First-principles data

According to PET-OMat-S (machine-learned potential), Zr5SiN8 (space group F-43m) has an E_f of -1.40 eV atom⁻¹.

According to SevenNet-l3i5+D3(BJ) (machine-learned potential), β-quartz GeO2 (space group P6222) has an E_f of -1.57 eV atom⁻¹. When GeO2 (phase not stated) is measured, the formation enthalpy is -580 kJ/mol (298 K).

At the LDA level, Sn2Pt2S7Se (space group P3m1) (remark: doubtful: it includes the strain energy of another functional's geometry) shows an E_f of -0.49 eV atom⁻¹.

At the PBEsol level, ordered Sn0.25Ge0.125Si0.625 (space group Cmm2) shows an E_f of 0.10 eV atom⁻¹.

According to PBE, ordered WSe0.5Te1.5 (space group P-3m1) (remark: doubtful: it includes the strain energy of another functional's geometry) has an E_f of -0.07 eV atom⁻¹.

According to LDA, Hg2AsI (space group R3m) has an E_f of -0.21 eV atom⁻¹.

According to MACE-MPA-0+D3(BJ) (machine-learned potential), Pb2HfSnO6 (space group I4mm) has an E_f of -2.21 eV atom⁻¹.

According to SevenNet-l3i5 (machine-learned potential), Li2PdO2 (space group Immm) has an E_f of -1.35 eV atom⁻¹.

At the MACE-MPA-0 (machine-learned potential) level, LuBiO3 (space group I4/mcm) shows an E_f of -1.84 eV atom⁻¹.

According to SevenNet-l3i5 (machine-learned potential), Co2ZrSi6 (space group Immm) has an E_f of -0.47 eV atom⁻¹.

According to PBEsol, K6TaNbSe8 (space group R3) has an E_f of -1.07 eV atom⁻¹.

At the PBE level, Nb3IrNi2 (space group Pmma) shows an E_f of -0.27 eV atom⁻¹.

According to PET-OMat-S (machine-learned potential), Zn5S4Se (space group I-4m2) has an E_f of -0.79 eV atom⁻¹.

At the PBE+D3(BJ) level, TaWS2Se2 (space group P-6m2) shows an E_f of -0.88 eV atom⁻¹.

At the PET-OMat-S (machine-learned potential) level, MgMn4S6 (space group R-3) shows an E_f of -0.69 eV atom⁻¹.

At the PBEsol level, InY2AlN4 (space group P3m1) (P3m1 configuration, 20% heteroatomic pairs) shows an E_f of -1.05 eV atom⁻¹.